First-principles data

Zr₃Nb₂Rh₃ (P6₃/mcm, No. 193) / GGA-PBE / net spin moment 0.00 μB per atom
SrSiH₆ (C2/c, No. 15) / GGA-PBE / density 2.56 g/cc / energy above the lowest-energy combination of other phases -2 meV per atom / cohesive energy per atom 2.68 eV atom⁻¹
EuB₂O₃F₂ (P2₁, No. 4) / r²SCAN / ΔH_f -3.14 eV atom⁻¹
SmRu2SiN (Cmcm) / GGA-PBE / modulus of rigidity (G) 76 GPa / Young's modulus 202 GPa
RbMnCl4 (P4/mmm) / r²SCAN+U / ΔH_f -1.54 eV atom⁻¹
bismuth chromite (Pnma, No. 62) / r²SCAN / ΔH_f -1.84 eV atom⁻¹
Cs2SnO3 (Cmcm) / r²SCAN / ΔH_f -1.75 eV atom⁻¹
Tl₂YMgOF₅ (I4mm, No. 107), no spin / r²SCAN / density 6.84 g/cc / cohesive energy per atom 4.80 eV atom⁻¹
SrFe₂Se₄ (I422, No. 97) / r²SCAN+rVV10 / density 4.80 g/cc / cohesive energy per atom 4.18 eV atom⁻¹
NaNbO₂ (P6̄m2, No. 187) / r²SCAN / ΔH_f -2.45 eV atom⁻¹
CuGaI4 (I-4) / HSEsol / net spin moment 0.00 μB per atom
SbO₂F (Pnma, No. 62) / r²SCAN+rVV10 / cell volume per atom 12.2 Å³/atom
CsRbO (R3̄m, No. 166) / r²SCAN+rVV10 / net spin moment 0.00 μB per atom
Gd₆CoTe₂ (P6̄2m, No. 189) / r²SCAN / incompressibility 56 GPa
RbKNaSb (P6₃mc, No. 186) / HSEsol / ΔH_f -0.49 eV atom⁻¹
Li₂Ti₂MoOF₁₄ (I4₁/a, No. 88) / r²SCAN+rVV10 / ΔH_f -3.28 eV atom⁻¹